First-principles data

ScYPtGa (Amm2, No. 38) by r2SCAN -> volume per atom 21.1 Å³ per atom
IrPt4 (I4/m) by r2SCAN+SOC -> electronic density of states near the Fermi level (within about 0.4 eV) 1.317 states/eV per atom
In₃Ir₂Ag (P4/mmm, No. 123) by PBEsol -> electronic density of states near the Fermi level (within about 0.2 eV) 0.362 states/eV per atom
MgZnGeO₄ (Imma, No. 74) by LDA (remark: doubtful: it includes the strain energy of another functional's geometry) -> ΔH_mix relative to Mg₂GeO₄ (Fd3̄m) and Zn₂GeO₄ (Fd3̄m) -4.785 meV per atom